Computed values

- an SnS-type monolayer of SnGeSeTe (Ge and Te above, Sn and Se below), relaxed from a polar start: HSE06 on r2SCAN+rVV10 geometries (remark: not checked against measurements) in-plane 2D polarization 339 pC/m, out-of-plane electrostatic potential difference Δφ, vacuum above minus below -0.379 V, metal-ion effective charge averaged over its polar off-centering 5.5 e